Calculated properties

crystal & case & theory & remark & interaction energy at a separation of 2 Å [eV] & interaction energy at a separation of 2.2 Å [eV] & interaction energy at a separation of 2.4 Å [eV] & interaction energy at a separation of 2.6 Å [eV] & interaction energy at a separation of 2.8 Å [eV] & interaction energy at a separation of 3 Å [eV] \\
\hline
an isolated pair of neutral K and Kr atoms & lowest electronic state found, relative to the separate atoms & scalar-relativistic Hartree-Fock & not checked against measurements & 6.582 & 3.502 & 1.870 & 1.019 & 0.580 & 0.353 \\